r²SCAN run on Pd5AuIn3 [P63/mcm], neutral V_Pd center (11-fold site), 36-atom cell finished: density of states within about 0.4 eV of the Fermi level = 0.340 states/eV per atom
PBEsol run on Heusler NbCo2Al, Si_Al center, 1 in 8 finished: density of states within about 0.4 eV of the Fermi level = 0.558 states/eV per atom, spin polarisation near the Fermi level = -6.17 %, net spin moment of the cell = 16.75 μB, largest spin moment on one atom = 1.055 μB
HISS run on Hf4Sb2AsP [P-3m1], neutral As_Sb center, 32-atom cell (remark: doubtful) finished: density of states within about 0.4 eV of the Fermi level = 0.197 states/eV per atom
HSE06 run on Ag3SnSe4 [I-42m] finished: density of states within about 0.4 eV of the Fermi level = 0.504 states/eV per atom
HSE06 run on Mg2HfPd9 [P4/mmm], In substituting for Mg, 1 in 4 finished: density of states within about 0.4 eV of the Fermi level = 0.490 states/eV per atom
rVV10 run on ZrTiSe4 [C2/m] finished: density of states within about 0.4 eV of the Fermi level = 0.297 states/eV per atom
PBEsol run on Ta2NbW2Mo [I4mm] finished: density of states within about 0.4 eV of the Fermi level = 0.726 states/eV per atom, energy of mixing from Ta3W2Mo and Nb3W2Mo in the P4/mmm structure = -0.651 meV/atom
HISS run on Zr5BSn3 [P63/mcm], neutral V_Sn center, 36-atom cell finished: density of states within about 0.4 eV of the Fermi level = 0.532 states/eV per atom
r²SCAN run on Y3ZrIr8 [Cm], Sc substituting for Y (next to 12 Ir, 1 Y and 3 Zr), 1 in 9 finished: density of states within about 0.4 eV of the Fermi level = 0.692 states/eV per atom
HSE06 run on Y2Pt3AuAl4 [P-4m2], Pd_Pt center (4-fold site), 1 in 12 finished: density of states within about 0.4 eV of the Fermi level = 0.483 states/eV per atom
r²SCAN+SOC run on Ta3TiC2Sn2 [P3m1], neutral Ta interstitial, 32-atom cell finished: density of states within about 0.4 eV of the Fermi level = 0.482 states/eV per atom
r²SCAN+rVV10 run on Pt3Al [Pm-3m] finished: density of states within about 0.4 eV of the Fermi level = 0.575 states/eV per atom